First-principles data

Crystal	Space group	Method	3d-projected electron count per Fe site in the occupied bands	Centre of gravity of the occupied Fe 3d states with respect to the Fermi energy [eV]	3d-projected electron count per Ni site in the occupied bands	Centre of gravity of the occupied Ni 3d states with respect to the Fermi energy [eV]	2p-projected electron count per B site in the occupied bands	Centre of gravity of the occupied B 2p states with respect to the Fermi energy [eV]
FeNiB₂	Amm2	r²SCAN	6.8	-2.96	8.7	-2.95	2.7	-5.79